Computed values

* α-cristobalite SiO2(101) slab bearing 4.9 single silanols (≡Si-OH) per square nanometer of surface, band of the Si-O stretch of OH bonded to Si (mixed with the motion of the slab's own bonds; the higher in wavenumber of 2 such; one mode per cell) at the reacting site after the step O-HfCl3* + H2O2 → O-HfCl2(OOH)* + HCl (earlier: HfCl4 binds at O-H and loses Cl as HCl), 1.6 nm² per periodic cell: PBEsol (remark: not checked against measurements; the product may have lower forms) infrared intensity (per cell, field normal to the surface) 0.2 km/mol